We ran r²SCAN+rVV10 on Si2H6 adsorbate on a bare β-Ga2O3(010) slab (molecular adsorption, coverage 0.73 nm⁻²) (remark: the surface is metastable, as it has a lower form; at best metastable, as a reacted form is lower in r2SCAN+rVV10; some Bader basins are ill defined) and found that its adsorbate net charge from Bader analysis is 0.15 e.